Calculated properties

When dichlorobis(cyclopentadienyl)hafnium adsorbed on a full inhibitor layer of bis(dimethylamino)dimethylsilane (bound by SiMe2(NMe2)2 + H* → SiC4H12N* + C2H7N; 2.1 per nm²), less one molecule per cell, on a-SiO$_2$ slab with 4.1 surface OH per nm² (A = 1.45 nm² per cell) is calculated with optB88-vdW//r2SCAN+rVV10 (remark: not checked against measurements; one patch of a glass that a learned potential made; the reference layer relaxed to a lower form; the slab has a lower form), the molecular adsorption energy (negative if bound) is -1.12 eV.